According to DFT (PBEsol), Be2Zn2CdSSe4 (space group Imm2, No. 44) has a m_h* (harmonic average over directions) of 0.646 m₀ and an alloy formation enthalpy from the Imm2 parent compounds Be2Cd3SSe4 and Be2Zn3SSe4 of 6.270 meV per atom.
At the MS1 level, the calcium magnesium selenide CaMgSe2 (space group Amm2, No. 38) shows a m_h* (harmonic average over directions) of 0.477 m₀.
According to mBEEF, RbKScSbTe4 (space group P2/m, No. 10) (remark: doubtful) has a m_h* (harmonic average over directions) of 0.346 m₀.
According to OFR2, the zinc titanium oxide ZnTiO3 (space group Cmc2_1, No. 36) has a m_h* (harmonic average over directions) of 1.766 m₀.